Simulation summary

Cl substituting for Ru at the Σ5 (210)[001] symmetric tilt grain boundary in CsCl-type RuAl, substituting for Ru 0.4 Å from the boundary plane, one solute atom per 1.19 nm² | r2SCAN meta-GGA (remark: not checked against measurements; the solute relaxes over 1 Å off that site) | E_seg relative to a substitutional site in bulk RuAl (negative if bound): -0.53 eV